r2SCAN meta-GGA predicts that an O atom (bonded to 1 In, 1 Ga and 1 Zn; to 1 In, 1 Ga and 2 Zn without the defect; 3.10 Å from the defect) at interstitial H (charge +1; as a hydroxyl; nearest metals In at 2.5 Å, Zn at 2.5 Å, Zn at 2.5 Å, Ga at 2.7 Å and Ga at 3.0 Å) in amorphous In-Ga-Zn-O (In:Ga:Zn = 3:1:2) (remark: not checked against measurements; a learned potential made the glass; without the cell's charged background, about 0.2 eV higher per unit of positive charge; with the core hole its sign may differ) has an initial-state contribution to the O 1s binding energy shift from the average over O atoms in the defect-free film of 0.15 eV and a change in the atom's initial-state O 1s binding energy on introducing the defect of -0.28 eV.
HSE06 hybrid DFT predicts that F migration by the vacancy mechanism in HfO2 (Pca21) (path: the lowest for long-range travel along one line, on O's site, paired with a vacancy of O, charge +3) (remark: the pair may not be bound; a rival form or path lies close; not checked against measurements) has a lowest principal component of the activation elastic dipole tensor, transition state minus the orientation average of the ground state (positive if the crystal expands) of -3.3 eV, an intermediate principal value of the saddle-point elastic dipole tensor relative to the orientation-averaged ground state (positive = expansive) of -0.9 eV and a maximum eigenvalue of the elastic dipole difference P_saddle − ⟨Pgs⟩, with ⟨ ⟩ the average over orientations (positive = expansive) of 9.8 eV.
dielectric-dependent r2SCAN hybrid on r2SCAN geometries gives the threading screw (c-type) dislocation in GaN (P63mc) (Burgers vector [0001], line along [0001], core structure: double 6 ring, with bonds between like atoms, dipole array with cores 19 Å apart) (remark: the same calculation in HSE06 missed its lab check) a HOMO position above bulk Ev, bulk bandgap 3.7 eV of 1.22 eV and a LUMO energy above the bulk valence-band edge, with a bulk bandgap of 3.7 eV of 3.54 eV.
transition-state theory on rev-vdW-DF2//r2SCAN+rVV10 predicts that the reaction [O]* + MoO2Cl2 → Cl* + [O]MoO2Cl* at a full inhibitor layer of butanoic acid (bound by nPrCOOH → C4H7O* + O* + ½ H2; 3.9 per nm²) on bare Mo(110) (1.54 nm² cell, gas at 10 Pa) (remark: not checked against measurements; with estimated vibrations) has an Arrhenius activation energy Ea with the adsorbed state as initial state, T = 400 °C of 0.68 eV, a log10 of the rate constant from the adsorbed state in s⁻¹ at 400 °C of 8.1, a log10 of the reverse rate constant in s⁻¹ at 400 °C of 3.8 and a log10 of the forward turnover frequency in s⁻¹ at 400 °C, neglecting the reverse reaction of 0.0.
GGA-PBEsol predicts that the band of the O-H stretch of hydrogen-bonded OH bonded to two Al (2 modes per cell) at the reacting site before the step O-H* + MoOCl4 → O-MoOCl3* + HCl on surface-hydroxylated α-Al2O3(0001) with bridge-bonded OH at an areal density of 15.3 nm⁻² (1.4 nm² cell) has an average length of the bonds undergoing the stretching vibration of 0.989 Å.
ωB97M-V without VV10//ωB97X-D3(BJ) gives gaseous Ir(PF3)4 (name: tetrakis(trifluorophosphine)iridium) (remark: not checked against measurements) an electronic contribution to the mean static polarizability of 20.0 Å3.
HSE06 on r2SCAN+rVV10 geometries gives antipolar orthorhombic (Pbca) Hf0.5Zr0.5O2 doped with 6.25 cat.% Sn (stress-free, one quasi-random Hf15Zr15Sn2O64 cell) (remark: not checked against measurements) an energy relative to the polar o-phase (Pca2_1) of -7.8 meV per formula unit.
r2SCAN+rVV10 predicts that layered hexagonal (held flat) AlN with Mg on 33.3% of the cation sites and V on 16.7% of the cation sites (stress-free, one quasi-random Al24Mg16V8N48 cell) has an average volume per cation of 20.76 Å3 and a c/a of 1.229.
r2SCAN meta-GGA predicts that orthorhombic Pca21 ZrO2 in which Y takes 12.5% of the metal sites by filling one adjacent metal plane after another normal to the a axis and 3.12% of the O atoms are removed to balance the charge (stress-free, Zr28Y4O62 cell, single domain, axis 1 the long one and 3 along the polarization as counted from fluorite) (remark: not checked against measurements; the polar phase is strongly distorted) has a d33 piezoelectric coefficient of -1.3 pm/V, a d31 piezoelectric coefficient of 1.3 pm/V, a d32 piezoelectric coefficient of -2.4 pm/V, a d15 piezoelectric coefficient of 3.5 pm/V, a d24 piezoelectric coefficient of 23.8 pm/V and a piezoelectric strain coefficient d33,f of a laterally clamped film, along c of -1.81 pm/V.
HSE06+D3(BJ)//r2SCAN+rVV10 gives Ru_2 cluster on 1L-WSe2 (unreacted with the surface) (remark: the same calculation in r2SCAN+rVV10 missed its lab check; rests on an intact structure that is metastable against reacting with the surface; the flat form isn't level) an energy of the heaped or upright form less the flat-lying form of 0.43 eV.
LAK on r2SCAN geometries gives an O atom (bonded to 2 Ga and 1 Zn; to 3 Ga without the defect; 2.82 Å from the defect) at an O vacancy holding one H (charge +1; as H on metal; the missing O was bonded to 2 Ga and 1 Zn; nearest metals Ga at 1.9 Å, Ga at 2.0 Å, Ga at 3.2 Å, Ga at 3.3 Å and Zn at 3.5 Å) in amorphous Ga-Zn mixed oxide with a molar Ga-to-Zn ratio of 5:1 (remark: such values missed their lab check; a learned potential made the glass) a C_Q(¹⁷O) of 5.10 MHz.
RPBE//rev-vdW-DF2 predicts that the fragmentation of surface-bound Mo(NH2)(HF) into surface-bound Mo(NH2) and HF on the (001) face of beta-Mo2N terminated by molybdenum and nitrogen (remark: this method puts whole depositions too far uphill) has an energy change of the surface reaction, each species adsorbed on its own of 0.27 eV.
rev-vdW-DF2 predicts that dissociation of adsorbed CH2NH2 into adsorbed CHNH2 and an adsorbed H atom on Si-terminated MnP-type RhSi(011) (axes b < a < c) (remark: this method missed its lab check) has an activation energy (Ea) relative to the adsorbed reactant state of 0.81 eV.
B2GP-PLYP-D3(BJ)//ωB97X-D3(BJ) gives the gas-phase dissociative ionization e⁻ + Fe(dmbd) → Fe⁺ + dmbd + 2 e⁻ (dmbd: 2,3-dimethylbutadiene) (remark: not checked against measurements; a ground state's spin is unsure) a thermochemical threshold at 0 K of 8.37 eV.
rev-vdW-DF2 gives the fragmentation of adsorbed Si2H6 into adsorbed SiH3SiH2 and one hydrogen adatom on the Si-terminated (111) face of C54 TiSi2 precovered with bromine at an areal density of 8.8 atoms/nm² (1.36 nm² cell) (remark: this method missed its lab check on clean surfaces' barriers; the layer has a lower arrangement that the search missed; the surface itself rearranges; the search may have missed a lower arrangement of the layer; may include a further rebuilding of the surface; the layer is metastable) an energy of the activated complex relative to the reactant in the gas phase of 1.09 eV.
HISS predicts that a regular Al-O bond near the interface of amorphous Al2O3 on β-Ga2O3(-201) (1.7 Å into the amorphous Al2O3 from interface 1, total charge 0, reaction: among the atoms of Al-O + H2, a step that breaks Al-O and forms Al-H) (remark: one path at one site in one model; a more direct path may be much lower; an end point may not be fully relaxed; not checked against measurements) has an apparent reaction barrier measured from the isolated neutral site and gaseous H2 of 2.59 eV.
LC-ωPBE-D3(BJ)/SMD//B3LYP-D4 predicts that Ga-As bond breaking by H3PO4(aq) in GaAs modeled as a Ga(OH)2(H2O)-AsH2 cluster (no further explicit waters, etchant at 1 mol/L, a path on which the metal first binds the new group) (remark: this method missed its lab check; no saddle was found, so a constrained structure stands in for it; includes the metal's uptake of water; the metal may hold too few waters) has a ΔG‡ for Ga-As bond cleavage via TS3 measured from the separated reactants at 25 °C of -14.2 kJ mol⁻¹.
DD-PBE0 gives O_i defect in amorphous Ga-Zn oxide, cation ratio Ga:Zn = 1:1 (at a site where it rests at charge 0 as a peroxide ion, with O bonded to Ga at 1.94 Å, Zn at 2.05 Å, Zn at 2.06 Å, and O bonded to Zn at 1.95 Å, Zn at 2.33 Å, Zn at 2.41 Å) (remark: a learned potential made the glass; not checked against measurements, and a related check on crystals missed; one site in one model) an Ec − ε(0/-2) of 1.85 eV and an ε(0/-2) − Ev of 1.96 eV.
DFT-LDA gives TiO2 (rutile phase, 8-f.u. supercell, 1 Ti replaced with Sn) ((101) film clamped to the lattice of SnO2, space group P1, the ideal rutile cell's axes) (remark: the same calculation in r2SCAN+rVV10 missed its lab check; for one orientation of the dopants; the cell is polar, so this may be a frozen ferroelectric's response; r2SCAN+rVV10 missed a lab check of how strain shifts anatase's soft mode; undoped rutile TiO2 comes out much too soft) an a-axis soft-mode frequency of 58 1/cm, a b-axis soft-mode frequency of 58 1/cm, an ω_soft (E ∥ c) of 58 1/cm, a fractional soft-mode contribution to ε_ion along a of 0.41, a fraction of the b-axis ionic permittivity due to the soft mode of 0.37 and a soft-mode fraction of the ionic dielectric constant along c of 0.11.
LAK predicts that interstitial O in a stack of orthorhombic Hf0.5Zr0.5O2 between W(001) electrodes (1.9 Å from the electrode's outer plane at interface 1, 7.5×10¹³ per cm²) (remark: one site in one model; only its sign was checked against measurements) has an electron barrier shift (positive for an increase in effective work function) of -0.05 eV.
rev-vdW-DF2//r2SCAN+rVV10 gives N2O/Si0.5Ge0.5(100) with OH bonded to the dimer Si and H bonded to the dimer Ge, alternating from side to side along the row (coverage 0.82 per nm², reacted: split into N2 (unbound) and O (on Si), 1 N-O bond opened) (remark: not checked against measurements; one random arrangement of the alloy; other products may be lower) a reactive adsorption energy from the gas (negative if exothermic) of -4.18 eV.
scalar-relativistic LDA gives a free pair of neutral lithium and tantalum atoms (lowest electronic state found, relative to the separate atoms) (remark: not checked against measurements) a two-body interaction energy at 0.125 Å separation of 9206.1 eV, a two-body interaction energy at 0.15 Å separation of 6572.9 eV, a two-body interaction energy at 0.2 Å separation of 3634.8 eV, a two-body interaction energy at 0.25 Å separation of 2198.6 eV, a two-body interaction energy at 0.3 Å separation of 1429.7 eV and a two-body interaction energy at 0.35 Å separation of 975.8 eV.
DLPNO-CCSD(T)/CBS//B3LYP-D4 plus ωB97M-V/SMD solvation gives the aqueous-phase reaction between CH3C(O)OOH and Si(OH)(GeH3)3 forming CH3COOH and Si(OH)(GeH3)2(OGeH3) (undissociated molecules at 1 mol/L in pure water, no explicit solvent) (remark: checked against only a few measurements) a Gibbs free energy of reaction at 25 °C of -452.2 kJ mol⁻¹.
PBE0-D3(BJ)//ωB97X-D3(BJ) predicts that the gas-phase dissociation MoCpH(CO)3 → MoCpH(CO)2 + CO (remark: not checked against measurements; a ground state's spin is unsure) has a bond cleavage energy at 0 K of 2.36 eV.
r2SCAN meta-GGA gives niobium mononitride (Fm-3m, #225) (in tension along [111], other stresses relaxed) (remark: in r2SCAN the structure is unstable, or nearly so, even before it's strained) a d(Nb–N) of the most stretched bond at tensile strain ε = 12.5% of 2.237 Å, a d(Nb–N) of the most stretched bond at tensile strain ε = 15% of 2.247 Å, a d(Nb–N) of the most stretched bond at tensile strain ε = 17.5% of 2.260 Å, a d(Nb–N) of the most stretched bond at tensile strain ε = 20% of 2.274 Å, a d(Nb–N) of the most stretched bond at tensile strain ε = 22.5% of 2.290 Å and a d(Nb–N) of the most stretched bond at tensile strain ε = 25% of 2.307 Å.
GGA-PBEsol predicts that monoclinic (P21/c) HfO2 with Sr on 6.25% of the cation sites and compensating vacancies on 3.12% of the O sites, with the dopants filling adjacent cation planes in turn, normal to the polar phase's c axis (stress-free, Hf30Sr2O62 cell) has a mean static dielectric constant at fixed strain of 18.0, a minimum principal value of the static relative permittivity tensor at fixed strain of 15.5, an intermediate principal static κ at fixed strain of 18.4 and a largest principal low-frequency dielectric constant, clamped (fixed strain) of 20.1.
ωB97M(2)//PBE0-D3(BJ) gives the gas-phase reaction VO(OiPr)3 → V(O)H(OiPr)2 + Me2CO (remark: not checked against measurements) a ΔH‡ (298 K), one step of 197.6 kJ mol⁻¹.
HSE06 hybrid DFT predicts that lanthanum and fluorine co-doped monoclinic ZrO2 (P21/c) with cation-site and anion-site dopant fractions of 3.12% and 1.56% respectively (stress-free, one quasi-random Zr31LaO63F cell) (remark: not checked against measurements) has an average ion-clamped dielectric constant ε∞ of 4.47.
r2SCAN+rVV10 predicts that Re on Hf's site in free-standing monolayer 1T-HfS2 (remark: such values missed their lab check) has an acceptor ionization energy (0/-1) of 1.51 eV, an Ec − ε(0/-1) of 0.12 eV, a (0/-1) charge transition level relative to the vacuum level of -5.20 eV, an ε(-1/-2) − Ev of 1.97 eV, an Ec − ε(-1/-2) of -0.34 eV and a (-1/-2) charge transition level relative to the vacuum level of -4.74 eV.
r2SCAN+rVV10 gives the reaction [CHO2]* + MoO2Cl2 → Cl* + [CHO2]MoO2Cl at a full inhibitor layer of HCOOH (bound by HCOOH + NH2* → CHO2* + NH3; 4.3 per nm²), less one molecule per cell, on non-crystalline Si3N4 with 4.3 surface NH2 and 4.3 surface NH per square nanometer (1.16 nm² cell) (remark: not checked against measurements; an unconfirmed saddle; its edge-sharing tetrahedra may be unusually reactive; one patch of a glass that a learned potential made; the slab has a lower form) a ΔETS (vs. separated reactants) of 0.60 eV and a surface reaction barrier starting from the adsorbed state of 1.74 eV.
LAK on r2SCAN geometries gives a Ga atom (bonded to 5 O; 3.20 Å from the defect) at an O vacancy (charge 0; the missing O was bonded to 1 In and 2 Ga; nearest metals Ga at 1.6 Å, Ga at 1.6 Å, In at 2.7 Å, Ga at 3.2 Å and Zn at 3.3 Å) in amorphous In-Ga-Zn-O (In:Ga:Zn = 2:1:2) (remark: such values missed their lab check; a learned potential made the glass) a gallium-71 quadrupolar coupling C_Q of 13.0 MHz.
HSE06 hybrid DFT gives As incorporated on the O sublattice in monoclinic zirconium dioxide (on the 4e site with 3 Zr + 1 O neighbours at a mean 2.21 Å) a nearest-neighbour As–Zr distance, charge state -1 of 2.48 Å and a distance of the As atom from the lattice site, charge -1 of 1.01 Å.